mBEEF run on Sc2InS4 [I41/amd], neutral V_In defect, supercell size: 28 atoms finished: density of states N(E) averaged over approximately EF ± 0.4 eV = 0.173 states/eV per atom
r²SCAN+D3(BJ) run on As2OSe2 [C2/m] finished: electron band mass = 0.40 m_0
PBEsol run on In6AsSb5 [P1], Pb_In defect (site 3 of 6), 1 out of 18 (remark: doubtful) finished: substitution energy = 0.73 eV
r²SCAN run on MgCd2ZnO4 [C2/m], (010) surface, 7.9 Å film finished: surface energy per unit area = 1.65 J m-2
r²SCAN+SOC run on Li2TlCl3 [Immm], (010) surface plane, 10.2 Å thin film finished: CBM depth below vacuum = 2.87 eV
BLYP run on Cd2SeTe [Pmn21], (110) surface plane, 8.0 Å thin film finished: surface energy per unit area = 0.40 J m-2
r²SCAN run on Ga4P2AsSb [P-4m2], neutral As_Ga defect (next to 2 P and 2 Sb), supercell size: 32 atoms finished: computed gap between the highest occupied and lowest unoccupied levels = 0.078 eV
r²SCAN run on cubic perovskite LiEuH3, Na_Li defect, 1 out of 7 finished: density of states N(E) averaged over approximately EF ± 0.4 eV = 0.868 states/eV per atom, spin polarization P close to the Fermi level = 99.97 %, net spin magnetization integrated over the cell = 49 μB, largest atomic spin magnetic moment = 6.855 μB
HSE06 run on UReB3 [P63/mmc] finished: density of states N(E) averaged over approximately EF ± 0.4 eV = 0.351 states/eV per atom
HSE06 run on Ta3MoN4 [P2/m], (110) surface plane, 7.5 Å thin film finished: computed bandgap = 0.00 eV
HSEsol run on PtCu4, thin (001)-oriented layer, approximately 7 Å thick, with Fe on the outermost Cu sites finished: computed bandgap = 0.00 eV
BEEF-vdW run on Sc4GeBiTe2 [P2/m] finished: density of states N(E) averaged over approximately EF ± 0.4 eV = 0.427 states/eV per atom
r²SCAN run on Cd2STe [R3m], (11-20) surface plane, 8.7 Å thin film finished: CBM depth below vacuum = 3.98 eV
r²SCAN run on Mg6In2Ga [P-62m] finished: a-axis length = 8.028 Å, c = 3.495 Å
LDA run on In3Cu2Co2Sb3 [P3m1], (11-20) surface plane, 4.1 Å thin film finished: density of states N(E) averaged over approximately EF ± 0.2 eV = 0.768 states/eV per atom
PBEsol run on SnGe [C2/m] finished: formation energy from the elements = 0.03 eV/atom